Calculations on AuHf₅SnZr (Pmm2, No. 25) with r²SCAN+SOC (remark: doubtful: it includes the strain energy of another functional's geometry) yield a ΔE_mix vs. Pm3̄ Zr₆AuSn and Pm3̄ Hf₆AuSn of 1.902 meV/atom.
Calculations on AuHfSnZr₅ (Pmm2, No. 25) with DFT (LDA) (remark: doubtful: it includes the strain energy of another functional's geometry) yield a ΔE_mix vs. Pm3̄ Zr₆AuSn and Pm3̄ Hf₆AuSn of 1.424 meV/atom.